- Ca2MgS3 (010) (Immm), film 13.8 angstroms in thickness: r²SCAN+D3(BJ) surface energy 0.62 J/m²
- YAl (110) (Pm-3m), film 10.1 angstroms in thickness: LDA (remark: doubtful: it includes the strain energy of another functional's geometry) surface energy 1.30 J/m²
- Sr5Mg (10-10) (R32), film 6.0 angstroms in thickness: r²SCAN (remark: doubtful: it includes the strain energy of another functional's geometry) surface energy 0.34 J/m²
- HfSi2 (P6222), (0001) surface, 11.3 Å film: HSE (remark: doubtful: it includes the strain energy of another functional's geometry) surface energy 1.94 J/m²